DFT results

Li2GeTeO6 (R3), -1% biaxial strain in the (0001) plane by PBE+D3(BJ) => average electron effective mass 0.52 m_e
O7TaY3 (Cmmm), cell parameters taken from La3TaO7 by GGA-PBE (remark: doubtful) => average electron effective mass 0.70 m_e
wurtzite BN, (0001)-plane biaxial strain: -0.75% by mBJ => average electron effective mass 0.44 m_e
4H diamond (C) (P63/mmc) by GGA-PBE => average electron effective mass 0.52 m_e [observed: C (diamond, Fd-3m): electron mass = 0.386 m_e (single crystal, conductivity, time-resolved cyclotron resonance)]
Ce3ZrO8 (C2/c), +1.2% biaxial strain in the (010) plane by GGA-PBEsol (remark: doubtful) => average electron effective mass 7.93 m_e
Zr3TiO8 (Amm2) by mBJ (remark: doubtful) => average electron effective mass 3.53 m_e
BiLiSe2 (P4mm) by GGA-PBE (remark: doubtful: the gap is so narrow that the bands may be inverted) => average electron effective mass 0.13 m_e
GeHfO4 (Cmmm) by BLYP => average electron effective mass 0.32 m_e
O6PbSr2Ti (P4/mmm) by LDA => average electron effective mass 0.19 m_e
Ge3N8Si3 (R-3m) by GGA-PBE => average electron effective mass 0.33 m_e
Sc2InGaSe6 (R3), +2% biaxial strain in the (0001) plane, other dimensions held by GGA-PBE (remark: doubtful: the gap is so narrow that the bands may be inverted) => average electron effective mass 0.43 m_e
CdMg4Se5 (R3m) by PBE+D3(BJ) => average electron effective mass 0.17 m_e
Sr2HfTiO6 (Pmm2), +1.2% biaxial strain in the (001) plane by GGA-PBEsol => average electron effective mass 1.26 m_e
K3AgCr2O8 (P-3m1), +2.25% shear strain between [0001] and [1-100] by GGA-PBE (remark: doubtful: the cell may not be fully relaxed) => average electron effective mass 2.86 m_e
gray Se, +1% strain applied along the [11-20] axis by LDA (remark: doubtful: it relaxed to a cell whose proportions differ from the given one's by over 8%) => average electron effective mass 0.06 m_e
AlGaInN3 (P3m1) by GGA-PBE => average electron effective mass 0.27 m_e